Crystal; Symmetry; Theory; Electrons per atom (filled shells, Cs 5p); Band centre from the valence band top (filled shells, Cs 5p) [eV]; Electrons per atom (filled shells, Rh 4d); Band centre from the valence band top (filled shells, Rh 4d) [eV]; Electrons per atom (filled shells, H 1s); Band centre from the valence band top (filled shells, H 1s) [eV]
Cs2NaRhH6 (cesium sodium rhodium hydride); P-3m1, trigonal; r2SCAN; 6.0; -7.86; 8.4; -0.91; 1.3; -1.78